Within r²SCAN+rVV10, tetragonal Ba1 Ni1 Si1 in P4/nmm, #129 is found to have a number of electrons in occupied 5p states per Ba atom of 6.0, an EF-referenced center of mass of the occupied Ba 5p partial DOS of -13.90 eV, a number of electrons in occupied 3d states per Ni atom of 8.9, an EF-referenced center of mass of the occupied Ni 3d partial DOS of -2.33 eV, a number of electrons in occupied 3p states per Si atom of 3.5 and an EF-referenced center of mass of the occupied Si 3p partial DOS of -2.83 eV.
Within r2SCAN, Sr2Mg16Ag in R3m is found to have a density of electronic states at εF of 0.47 per eV per atom.
orthorhombic In1 Sc1 Sr2 Te5 in Cmc2_1, #36 was studied in r²SCAN+rVV10, where its G equals 18.9 GPa, its Young modulus equals 48.2 GPa, its Poisson's ratio (μ) equals 0.28, its crystallographic density Dx equals 5.46 g/cm³, its bulk modulus −V(∂P/∂V) equals 35.6 GPa and its universal anisotropy index A^U equals 0.31.
tetragonal Au1 Ga3 Y1 in I4mm, #107 was studied in r2SCAN, where its hyperbolic bandwidth equals 0.10 eV and its avg. Im ε_inter for λ from 800 to 2500 nm equals 35.
Within r2SCAN, Hf6ON2 in P-31m is found to have a density of electronic states at εF of 0.65 per eV per atom.
Np2Tc3Si4 in P21/c was studied in r2SCAN, where its density of electronic states at εF equals 0.55 per eV per atom.
Within r2SCAN, YIr2Ga2 in I4/mmm is found to have a number of electrons in occupied 4d states per Y atom of 1.8, an EF-referenced center of mass of the occupied Y 4d partial DOS of -2.76 eV, a number of electrons in occupied 5d states per Ir atom of 8.0, an EF-referenced center of mass of the occupied Ir 5d partial DOS of -2.65 eV, a number of electrons in occupied 4s states per Ga atom of 1.1 and an EF-referenced center of mass of the occupied Ga 4s partial DOS of -7.42 eV.
Within r2SCAN, orthorhombic Ir3 Si5 Zr2 in Ibam, #72 is found to have a color coordinate L* of 74, an a* value of 1, a CIELAB b* (+ yellow, − blue) of 2 and a chroma (C*ab) of 2.
tetragonal Al1 Ni2 Sb1 Ti2 in I-42d, #122 was studied in r2SCAN, where its ⟨q_Bader⟩(Ti) equals 1.38 e, its ⟨q_Bader⟩(Ni) equals -1.89 e, its ⟨q_Bader⟩(Al) equals 1.48 e and its ⟨q_Bader⟩(Sb) equals -0.47 e.
monoclinic N2 Se2 Sn1 in C2/m, #12 was studied in r²SCAN+rVV10, where its Vzz(Se) equals -8.58 ×10²¹ V/m² and its η of the EFG at Se equals 0.01.
tetragonal Eu1 Ge2 Rh1 Ru1 in I-4m2, #119 was studied in r2SCAN, where its Vzz(Eu) equals -14.4 ×10²¹ V/m², its η of the EFG at Eu equals 0.00, its abs(CQ) for Eu equals 315 MHz, its highest nuclear quadrupole resonance frequency of europium equals 94.4 MHz, its Vzz(Ru) equals 1.18 ×10²¹ V/m² and its η of the EFG at Ru equals 0.00.
triclinic C2H6NI2 in P-1, #2 was studied in r²SCAN+rVV10, where its enthalpy of formation equals -0.2 eV atom⁻¹.